Calculated properties

crystal & space group & case & functional & remark & log₁₀(N$_{vac}$/N$_{host}$) for a trapped P fraction of 0.5 at T = 100 °C & log₁₀(N$_{vac}$/N$_{host}$) for a trapped P fraction of 0.5 at T = 400 °C & log₁₀(N$_{vac}$/N$_{host}$) for a trapped P fraction of 0.5 at T = 800 °C \\
\hline
RuO2 & P42/mnm & P trapped at a vacancy of Ru & DFT (r2SCAN) & not checked against measurements; run without spin, though r2SCAN would give the crystal moments & -74.6 & -41.5 & -26.1 \\
hexagonal vanadium disilicide & P6$_{2}$22 & one P atom captured by the V monovacancy & DFT (r2SCAN) & not checked against measurements & -40.5 & -22.9 & -14.8 \\
tetragonal dititanium nitride & P4$_{2}$/mnm & one P atom captured by the Ti monovacancy & DFT (r2SCAN) & not checked against measurements; the lowest interstitial has a host atom off its site, which may take a high barrier to reach; in the undisturbed crystal it would dissolve less, bind to vacancies more strongly and perhaps move faster & -19.0 & -10.8 & -7.0 \\